Simulation summary

Formula	Symmetry	Method	Result
B4Mg2OTi	R-3m, no. 166	PBE	volume 9 Å³ per atom
potassium tetrathiophosphate	I-43m, no. 217	r2SCAN	net magnetic moment 0.0 μB per atom
AcNbO6Ra2	C2/m, no. 12	PBEsol	computed band gap 3.0 eV
CoMn2F6	P-1	r2SCAN+U	largest atomic moment 4.24 μB; magnetisation 0.72 T; lead of parallel spins over the best other order -18.2 meV per magnetic atom